Calculated properties

Cr2Mn4Zn3C3 [C2/c] by r²SCAN → ρλ along the worst axis 127 ×10⁻¹⁶ Ω m²
Y3Mg3CuGe2 [P-62m] by r²SCAN → ρλ along the worst axis 141 ×10⁻¹⁶ Ω m²
CaAgGa [Pnma] by r²SCAN → ρλ along the worst axis 25.7 ×10⁻¹⁶ Ω m²
Sc4SiAsTe2 [P2/m] by r²SCAN → ρλ along the worst axis 34.8 ×10⁻¹⁶ Ω m²